[r2SCAN+rVV10] Nb₃Te₂Se₄ [No. 156]: bare plasma frequency ωpl = 1.36 eV, √⟨v_F²⟩ = 2.06 ×10⁵ m/s, ρλ = 62.6 ×10⁻¹⁶ Ω m², lowest free-carrier plasma energy = 0.06 eV, ωp,max = 1.66 eV, product of resistivity and electron mean free path along the most favourable axis = 41.8 ×10⁻¹⁶ Ω m²
[r2SCAN] Au₄Be₃ [No. 139]: bare plasma frequency ωpl = 7.09 eV, √⟨v_F²⟩ = 11.1 ×10⁵ m/s, ρλ = 11.1 ×10⁻¹⁶ Ω m², lowest free-carrier plasma energy = 4.59 eV, ωp,max = 8.06 eV, product of resistivity and electron mean free path along the most favourable axis = 8.73 ×10⁻¹⁶ Ω m²
[r2SCAN] Co₅Ir [No. 65]: bare plasma frequency ωpl = 6.34 eV, √⟨v_F²⟩ = 4.79 ×10⁵ m/s, ρλ = 6.78 ×10⁻¹⁶ Ω m², lowest free-carrier plasma energy = 6.06 eV, ωp,max = 6.51 eV, product of resistivity and electron mean free path along the most favourable axis = 6.30 ×10⁻¹⁶ Ω m²
[r2SCAN] Ca₂LaNi [No. 63]: bare plasma frequency ωpl = 2.13 eV, √⟨v_F²⟩ = 2.36 ×10⁵ m/s, ρλ = 27.5 ×10⁻¹⁶ Ω m², lowest free-carrier plasma energy = 1.98 eV, ωp,max = 2.32 eV, product of resistivity and electron mean free path along the most favourable axis = 23.2 ×10⁻¹⁶ Ω m²
[r2SCAN+rVV10] Ba₃InP [No. 12]: bare plasma frequency ωpl = 1.32 eV, √⟨v_F²⟩ = 2.59 ×10⁵ m/s, ρλ = 76.4 ×10⁻¹⁶ Ω m², lowest free-carrier plasma energy = 0.61 eV, ωp,max = 1.84 eV, product of resistivity and electron mean free path along the most favourable axis = 42.3 ×10⁻¹⁶ Ω m²
[r2SCAN] Rb₅Hg₂F₁₂ [No. 12]: bare plasma frequency ωpl = 0.79 eV, √⟨v_F²⟩ = 1.56 ×10⁵ m/s, ρλ = 134 ×10⁻¹⁶ Ω m², lowest free-carrier plasma energy = 0.19 eV, ωp,max = 1.27 eV, product of resistivity and electron mean free path along the most favourable axis = 54.5 ×10⁻¹⁶ Ω m²
[r2SCAN] Hf₈Co₂Pt [No. 12]: bare plasma frequency ωpl = 1.86 eV, √⟨v_F²⟩ = 2.18 ×10⁵ m/s, ρλ = 37.5 ×10⁻¹⁶ Ω m², lowest free-carrier plasma energy = 1.74 eV, ωp,max = 2.06 eV, product of resistivity and electron mean free path along the most favourable axis = 32.4 ×10⁻¹⁶ Ω m²
[r2SCAN] ZrTi4Cu [P4/mmm]: bare plasma frequency ωpl = 3.28 eV, √⟨v_F²⟩ = 2.94 ×10⁵ m/s, ρλ = 14.7 ×10⁻¹⁶ Ω m², lowest free-carrier plasma energy = 3.16 eV, ωp,max = 3.34 eV, product of resistivity and electron mean free path along the most favourable axis = 13.7 ×10⁻¹⁶ Ω m²